{"formula": "monoclinic Sr₂Al₂O₅", "sg": "P2₁/c", "xc": "r2SCAN", "ρ [g/cc]": 4.18, "formation energy with respect to competing phases [meV/atom]": 22, "E_coh per atom [eV/atom]": 6.02}
{"formula": "MnPd2Zn3", "sg": "Pmmm", "xc": "r2SCAN", "ρ [g/cc]": 9.14, "formation energy with respect to competing phases [meV/atom]": 23, "E_coh per atom [eV/atom]": 3.05, "density of states at the Fermi level [per eV per atom]": 0.37}
{"formula": "RbAcTe2", "sg": "Fm-3m", "xc": "r2SCAN+rVV10", "ρ [g/cc]": 6.71, "formation energy with respect to competing phases [meV/atom]": 199, "E_coh per atom [eV/atom]": 3.98}
{"formula": "hexagonal ScAu₂Al", "sg": "P6₃/mmc", "xc": "r2SCAN", "ρ [g/cc]": 10.58, "E_coh per atom [eV/atom]": 4.37, "density of states at the Fermi level [per eV per atom]": 0.496}
{"formula": "trigonal La₃Ru₇", "sg": "P321", "xc": "r2SCAN", "ρ [g/cc]": 9.31, "formation energy with respect to competing phases [meV/atom]": 69, "E_coh per atom [eV/atom]": 5.66, "density of states at the Fermi level [per eV per atom]": 0.64}
{"formula": "orthorhombic Fe₃Se₂S", "sg": "Pmmn", "xc": "r2SCAN", "ρ [g/cc]": 4.61, "E_coh per atom [eV/atom]": 4.12}
{"formula": "monoclinic CaMgRh₂O₅", "sg": "P2/m", "xc": "r2SCAN", "ρ [g/cc]": 6.10, "formation energy with respect to competing phases [meV/atom]": 41, "E_coh per atom [eV/atom]": 5.12}
{"formula": "CuMgO2", "sg": "Pmma", "xc": "r2SCAN+U", "ρ [g/cc]": 5.26, "formation energy with respect to competing phases [meV/atom]": 29}
{"formula": "orthorhombic Nb₃V₂Ge", "sg": "Cmmm", "xc": "r2SCAN", "ρ [g/cc]": 7.89, "formation energy with respect to competing phases [meV/atom]": 138, "E_coh per atom [eV/atom]": 5.57, "density of states at the Fermi level [per eV per atom]": 0.88}
{"formula": "Cs23Ti12O35", "sg": "Cm", "xc": "r2SCAN+U", "ρ [g/cc]": 4.25, "formation energy with respect to competing phases [meV/atom]": 28}
{"formula": "In2Sb2Te3", "sg": "R-3m", "xc": "rev-vdW-DF2", "ρ [g/cc]": 6.55, "formation energy with respect to competing phases [meV/atom]": 1, "density of states at the Fermi level [per eV per atom]": 0.26}
{"formula": "orthorhombic Li₂Zn₂GeO₅", "sg": "Pnma", "case": "NSP calculation", "xc": "r2SCAN", "ρ [g/cc]": 4.41, "E_coh per atom [eV/atom]": 4.29}